Formula & Space group & Functional & Remark & Result \\
\hline
GdBiTi2O7 & P21 & r2SCAN+U & the magnetic order is undecided & maximum magnetic moment on an individual atom 6.87 Bohr magnetons; volume magnetization μ$_{0M}$ 0.30 T; energy change from FM to the most stable non-FM ordering 0.0 meV per magnetic atom \\
TiV2O6 & P42/mnm & r2SCAN+U & - & maximum magnetic moment on an individual atom 0.83 Bohr magnetons; volume magnetization μ$_{0M}$ 0.26 T; energy change from FM to the most stable non-FM ordering 5 meV per magnetic atom \\
NiW$_2$Se$_4$Cl$_2$ & P$\bar{3}$m1 & r2SCAN+rVV10 & the magnetic order is undecided & maximum magnetic moment on an individual atom 1.57 Bohr magnetons; volume magnetization μ$_{0M}$ 0.13 T; energy change from FM to the most stable non-FM ordering 0.0 meV per magnetic atom \\
MnNi$_4$Al$_3$ intermetallic & Im$\bar{3}$m & r²SCAN & - & maximum magnetic moment on an individual atom 3.63 Bohr magnetons; volume magnetization μ$_{0M}$ 0.00 T; absolute value of the spin polarization at E$_F$ 0.00 %; energy change from FM to the most stable non-FM ordering -17 meV per magnetic atom \\